DFT results

With r2SCAN+rVV10, we obtain for C₁₆H₁₄N₂O₄Zn (space group P1̄) an E_form of -0.26 eV atom⁻¹.
Calculations on Mn₃CoMgO₈ (space group C2/m) with r2SCAN+U yield a Curie temperature of 31 K, a magnetic transition temperature from mean-field theory (MFT) of 65 K, a Weiss temperature θW of 63 K, an energy span of the magnon dispersion of 17 meV, a spin-wave stiffness constant D of 4.1 meV Å² and an Aex of 0.12 pJ/m.
With r2SCAN, we obtain for VAgTeO₆ (space group P3̄1c) an electron effective mass of 0.92 mₑ.
Calculations on CsZnTiOF5 (space group Imma) with r2SCAN yield an occupation n_5p per Cs atom of 6.0, a mean energy of the filled cesium 5p states measured from the valence band edge of -5.86 eV, an occupation n_3d per Zn atom of 10, a mean energy of the filled zinc 3d states measured from the valence band edge of -3.20 eV, an occupation n_3d per Ti atom of 1.8 and a mean energy of the filled titanium 3d states measured from the valence band edge of -3.16 eV.